First-principles data

Task: estimate the DFT (r2SCAN) result for FeKCsGeTe4 (#23).
Answer: volume per atom 35.8 Å^3/atom

Q: What does mBJ give for AlCaSbO (#186)?
A: The reciprocal of the direction-averaged inverse hole effective mass is 0.339 mₑ.

Task: estimate the SCAN result for SnGeSi2O8 (Cmm2) (remark: doubtful: it includes the strain energy of another functional's geometry).
Answer: enthalpy of formation -2.34 eV/atom

Q: What does TPSS give for AuPdCa2 (#225)?
A: The volume per atom is 22.7 Å^3/atom.

Q: What does DFT (PBEsol) give for SrZnGaGe2 (I-4m2)?
A: The density ρ is 5.870 g cm⁻³, the average distance from each atom to its closest neighbor is 2.732 Å, the lattice parameter a is 4.542 Å, the unit-cell parameter c is 10.09 Å and the avg. NN distance at the Zn site (8 neighbors) is 2.903 Å.

Task: estimate the RPA@r²SCAN result for PdNb (#129).
Answer: enthalpy of formation -0.33 eV/atom

Q: What does PBEsol+SOC give for SnOs2MnSc2 (#164)?
A: The DOS within ~0.2 eV of E_F is 0.445 states/eV per atom, the max. atomic spin moment m_s is 3.143 μ_B and the magnitude of the largest atomic orbital magnetic moment is 0.034 μ_B.

Task: estimate the DFT (r2SCAN) result for MoVHf6Si4 (#12).
Answer: mean interatomic distance between molybdenum and its 12 nearest neighbouring atoms 2.902 Å and mean interatomic distance between vanadium and its 12 nearest neighbouring atoms 2.892 Å

Q: What does hybrid DFT (HSE06) give for GaRhHfMg (#216)?
A: The theoretical band gap E_g is 0.00 eV.

Task: estimate the PET-OMat-S (machine-learned potential) result for NaLi2Sb (Fm-3m).
Answer: volume per atom 19.9 Å^3/atom

Task: estimate the hybrid DFT (HSE06) result for SnZnAg2S4 (#121).
Answer: enthalpy of formation -0.49 eV/atom

Task: estimate the DFT (r2SCAN) result for BiNi6V (#123) ((001) plane strained biaxially by -1%).
Answer: strain energy E_s 1.740 meV per atom and ⟨σ_∥⟩ (tension positive) -2.493 GPa